Within PBEsol ΔSCF on r2SCAN geometries, Be on Si's site next to interstitial H in 4H-SiC in P63mc (4H polytype, charge -1, on the Si site with 4 C at 1.89 to 1.90 Å, atom: C with 1 Be at 1.79 Å and 3 Si at 1.85 Å, 1.8 Å from the defect) (remark: such values missed their lab check) is found to have a C 1s XPS chemical shift vs. the equivalent site in the defect-free crystal of -1.09 eV and a C 1s binding energy minus its site-averaged value in the defect-free lattice of -1.06 eV.

Within PBEsol ΔSCF on r2SCAN+rVV10 geometries, a C atom (bonded to 3 H and C; one of 4 alike) of intact adsorbed Hf(NEtMe)4 on adsorbate-free W(110) (coverage 0.67 per nm²) (remark: not checked against measurements; the hole is probably overscreened in this small cell; a charge-transfer final state, so the main line may lie higher) is found to have a core-level C 1s binding-energy shift (relative to C bonded to 3 H and C in gaseous Hf(NEtMe)4, after adding the adsorbate-free surface's work function) of 0.15 eV.

Within PBE0-D3(BJ) on r2SCAN+rVV10 geometries, the reaction Al-O + HCl → Al-Cl + H-O of one molecule with one Al-O bond in LaAlO3 in the amorphous state (lowest found in a search over such bonds) (remark: the same calculation in r2SCAN+rVV10 missed its lab check on reaction energies; a learned potential made the glass; the search is unsure in glasses with a metal; the attacked bond doesn't fully break) is found to have an E(product) − E(empty glass) − E(free molecule) of -1.53 eV.

Within DFT-r2SCAN, a pair made of a missing P atom and Cd at the Ga position (VP–CdGa) in 3C-GaP (charge 0) (remark: such values missed their lab check, which had only other elements; one k-point can split like atoms by about 0.3 eV) is found to have an average change in gallium 2p binding energy from its perfect-crystal value for 2 atoms 4.2 Å from the defect center (initial-state approximation) of -0.23 eV, an average change in phosphorus 2p binding energy from its perfect-crystal value for 2 atoms 4.4 Å from the defect center (initial-state approximation) of 0.16 eV and a P 2p binding energy shift relative to defect-free bulk in the initial-state approximation (single atom 4.5 Å from the defect centre) of 0.20 eV.

Within DD-r2SCAN, a pair made of a missing Ga atom and Sn at the Ga position (VGa–SnGa) in zinc-blende GaAs in #216 (net spin 2 μB at charge 0 and 1 μB at charge -1) (remark: the carrier changes its orbital on the way; from an extrapolated curve; such barriers missed their lab check, and real ones can be far lower) is found to have a classical electron trapping barrier from configuration-coordinate potential energy curves, defect charge 0 before capture of 1.63 eV and a hole capture barrier E_b (classical, CCD, initial charge state q = -1) of 0.18 eV.

a single indium adatom at the B-type step edge, with its triangular microfacet, on copper (111) was studied in DFT-PBEsol, where its adatom energy at the step bottom relative to the terrace equals -0.595 eV.

Within optB86b-vdW on r2SCAN geometries, Zr diffusion by exchange with a vacancy in trigonal N1 V2 in #162 (on V's site, paired with a vacancy of V) (remark: the same calculation in r2SCAN missed its lab check) is found to have an activation energy of diffusion at a fixed vacancy concentration of 2.28 eV.

H* on Ru(0001) in the presence of 2.5 adsorbed MeCp per nm² (1.59 nm² cell) was studied in rev-vdW-DF2 (remark: this method missed its lab check on clean surfaces), where its ΔE_f (vs. H2(g)) equals -0.60 eV.

Within LAK on r2SCAN geometries, an In atom (neighbours O at 2.05, 2.14, 2.20 and 2.42 Å; H at 1.74 Å; nearest metal Ga at 3.24 Å; 1.74 Å from the defect) at an O vacancy with one H 2.1 Å away (charge -1; as H on metal; the missing O was bonded to 2 In and 1 Ga; the metals nearest to the vacant site are Ga at 1.6 Å, In at 2.0 Å, In at 2.2 Å, In at 3.7 Å and Ga at 3.7 Å) in a-InGaO (In:Ga = 1:1) (remark: such values missed their lab check, which had only other elements; a learned potential made the glass; it may ionize in a larger cell; metals trap two of the electrons, and in HSE06 such forms are almost never as stable as charge +1) is found to have a ¹¹⁵In C_Q of -428 MHz and an asymmetry parameter η of the electric field gradient tensor of 0.28.

Within DFT (LDA), the anatase polymorph of TiO2 with 1 O-site vacancy and substitution of 1 Ti by Sr per 8 formula units (lowest arrangement found, stress-free, space group P1, the ideal anatase cell's axes a ≤ b) (remark: the same calculation in r2SCAN+rVV10 missed its lab check; the anatase cell is probably only metastable; the anatase cell may be better seen as another phase, as it has trigonal-prismatic sites; the anatase cell is partly reconstructed) is found to have a ratio of the soft-mode dielectric strength to the ionic permittivity along b of 0.14.

Within ωB97M-V/SMD//B3LYP-D4, the third saddle point along the reaction coordinate for Si–Ge cleavage by NH2O⁻ in water (SiGe modeled as a SiH(GeH3)(OH)-GeH3 cluster) (3 further explicit waters, etchant at 1 mol/L, associative path; at this point: H transfer) is found to have an IAO partial charge of the central Si of 1.24 e and a net atomic charge of the leaving Ge from IAO population analysis of -0.10 e.

Within BEEF-vdW on rev-vdW-DF2 geometries, an ordered monolayer of the sulfonic acid C8H18O3S (R-SO3H → RSO3* + H*, R = octyl, H* on a surface anion) on bare rutile GeO2(110) (4.2 molecules per nm², 3 per cell) (remark: not checked against measurements; sensitive to the slab's thickness; not every molecule is bonded to the surface) is found to have a reaction energy per molecule relative to the uncoated surface and gas-phase molecules (negative = favorable) of -1.71 eV.

Randomly placed Sn atoms on Al sites in RuAl in Pm-3m (11.8 per 100 lattice sites, or 24% of the Al sites, atoms at rest, averaged over directions) was studied in PBEsol + Kubo-Greenwood (remark: the extrapolation to zero broadening is over 20% unsure), where its ρ_res equals 2.8 μΩ-cm and its residual resistivity per unit defect concentration equals 0.24 μΩ cm per % of sites.

A C atom (bonded to O and Mo, and to Pt of the surface; one of 3 alike) of intact adsorbed Mo(CO)6 on adsorbate-free Pt(111) (coverage 0.94 per nm²) was studied in r2SCAN on r2SCAN+rVV10 geometries (remark: at best metastable, as a reacted form is lower), where its atoms-in-molecules (AIM) charge on C in the ground state equals 0.90 e, its final-state Bader charge of C, including the core-hole charge equals 0.23 e and its increase in the adsorbate's Bader electron population with the core hole (an overestimate of the charge transfer) equals 1.06.

An O atom (bonded to 3 In and 1 Ga; to 2 In and 1 Ga without the defect; 3.89 Å from the defect) at an O vacancy (charge +2; the missing O was bonded to 1 In and 2 Ga; nearest metals Ga at 1.9 Å, Ga at 2.1 Å, In at 2.1 Å, In at 3.3 Å and Ga at 3.5 Å) in amorphous mixed oxide of indium, gallium and zinc in the atomic proportions 3:2:1 was studied in LAK on r2SCAN geometries (remark: such values missed their lab check; a learned potential made the glass; includes a lasting rearrangement of the glass), where its ¹⁷O NMR quadrupolar coupling parameter C_Q equals 3.99 MHz.

H_i near the a-Al2O3/a-SiO2 interface (0.7 Å into the amorphous SiO2 from interface 1, bonded to 1 O at charge +1, bonded to 2 Al at charge -1) was studied in DFT-r2SCAN (remark: one site in one model; a metastable level in HSE06; its depth differs with its charge; the same calculation in HSE06 missed its lab check), where its defect level (0/-1) above E_V of a-Al2O3 equals 1.25 eV.

Within transition-state theory on r2SCAN+rVV10, the reaction Si-O + CH3OH → Si-OCH3 + H-O of one molecule with one Si-O bond in organosilicate glass (SiCOH) with one methyl group to each Si (modelled as Si22C22O33H66) (at one 1.62 Å bond picked as typical, with the attacked Si bonded to 3 O and 1 C, and the leaving O to 2 Si at an angle of 132° to the bond) (remark: not checked against measurements; the glass is a bond-switching model; may be several orders of magnitude too high; no tunnelling or back reaction) is found to have a base-10 logarithm of the unimolecular rate constant in s⁻¹ for reaction of the pre-reactive complex at 25 °C of -20.5 and a log10 of the reaction rate per bond in s⁻¹ at 25 °C, in equilibrium with the gas at 1 bar of -20.6.

Within RPBE on r2SCAN geometries, Ca at the Ti position (CaTi) in tetragonal N1 Ti2 in #136 (rich limits set by the pure elements or spontaneous vacancies, ignoring other compounds) (remark: not checked against measurements) is found to have a Ca impurity formation energy in the Ti-rich limit, referenced to bulk Ca of 2.95 eV and a Ca impurity formation energy in the N-rich limit, referenced to bulk Ca of 1.18 eV.

Er at the Sc position (ErSc) in monoclinic ordered Sc0.125Al0.875N in #8 (an ordered alloy) was studied in DD-RSH-CAM (remark: this charge state isn't settled), where its shortest Er–N bond length, q = +2 equals 2.11 Å and its erbium displacement from the lattice site in the +2 charge state equals 0.14 Å.

Within optB86b-vdW on r2SCAN geometries, solute K atoms in cubic C1 Ta1 in #225 (rich limits set by the pure elements or spontaneous vacancies, ignoring other compounds) (remark: the same calculation in r2SCAN missed its lab check) is found to have a Ta-rich equilibrium activation enthalpy of diffusion via V_Ta, with its most stable site as the zero of energy of 8.55 eV and a C-rich equilibrium activation enthalpy of diffusion via V_Ta, with its most stable site as the zero of energy of 7.95 eV.

Within r2SCAN+rVV10, the band of the wag of NH2 bonded to Hf (one mode per cell) at the reacting site after the step O-HfBr3* + NH3 → O-HfBr2(NH2)* + HBr (earlier: HfBr4 binds at O-H and loses Br as HBr) on α-cristobalite SiO2(101) surface with 4.9 single silanol groups per nm² (1.6 nm² cell) (remark: not checked against measurements; the product may have lower forms; less sure, as it couples to atoms that were held) is found to have an out-of-plane IR intensity per cell of 32 km/mol.

Within r2SCAN+rVV10, wz-GaN:Be,Ge with 16.7% Be and 16.7% Ge as percentages of all cation sites (stress-free, one quasi-random Ga32Be8Ge8N48 cell, uniform polarization reversal through the layered hexagonal structure) is found to have a mean anion travel with respect to the cation sublattice of 1.252 Å and a path-averaged effective charge of an anion of -2.97 e.

A pair made of a missing N atom and Ca at the Al position (VN–CaAl) in 2H-AlN (net spin 1 μB at charge +1 and 0 μB at charge 0) was studied in HISS (remark: such barriers missed their lab check, and real ones can be far lower), where its electron capture barrier from Marcus theory (initial charge state +1) equals 1.69 eV, its hole capture barrier E_b (classical, CCD, initial charge state q = 0) equals 0.26 eV and its E_b (Marcus), hole capture, q = 0 equals 0.16 eV.

Interstitial K (K_i) in monoclinic B4 C1 in #8 was studied in r2SCAN with HSE06 band edges (remark: a lower state may be missing; the carriers may be the host's own; a further charge may be stable), where its q_max (stable charge states) equals 1 e and its lowest stable defect charge state equals 0.00 e.